kappa-Fe3AlC, +0.75% uniaxial strain along [001]
functional: PBEsol
magnetic moment: 0.6 μB/atom

hexagonal CoBC (space group P-6m2, No. 187)
functional: LDA
magnetic moment: 0.5 μB/atom

trigonal Ti3ReS7Te (space group P3m1, No. 156)
functional: PBEsol
magnetic moment: 0.0 μB/atom

Rb2PdNi3O6 (space group C2/m)
functional: PBE+U
magnetic moment: 0.2 μB/atom

tetragonal VNbO4 (space group I-4m2, No. 119), spins alternating (101) planes
functional: PBE+rVV10L
magnetic moment: 0.0 μB/atom

tetragonal SrFe2F8 (space group I422, No. 97)
functional: PBE+U
magnetic moment: 0.0 μB/atom

orthorhombic LaFeO3 (space group Imma, No. 74), at 3 GPa
functional: PBEsol
magnetic moment: 0.6 μB/atom
lab value: LaFeO3 (orthorhombic perovskite, Pnma) at ambient pressure: saturation moment per atom = 0.0088 μB (single crystal, in a saturating field, weak ferromagnetic moment of canted antiferromagnet, bulk)

hexagonal Cs2RbFe2F9 (space group P63/mmc, No. 194)
functional: PBE+U
magnetic moment: 0.7 μB/atom

hexagonal FeTaP2I2 (space group P-6m2, No. 187), +0.8% biaxial strain in the (0001) plane
functional: vdW-DF-cx
magnetic moment: 0.2 μB/atom

monoclinic ZrMnNi2 (space group Pm, No. 6), on the lattice of ZrTiNi2
functional: AM05
magnetic moment: 0.9 μB/atom

rhombohedral YInFe2O6 (space group R32, No. 155)
functional: WC
magnetic moment: 0.6 μB/atom

KLaZrRuO6 (space group F-43m)
functional: PBEsol
magnetic moment: 0.2 μB/atom